Calculated properties

Calculations on a 2D sheet of Ca2MnI6 [R-3] (2-layer-thick film) with HISS yield a largest single-site spin moment (m_max) of 4.753 μ_B.